{"formula": "CoLiSi2O6", "sg": "C2/c", "xc": "TASK", "computed energy difference ΔEg between the smallest direct and fundamental band gaps in TASK [eV]": 0.04}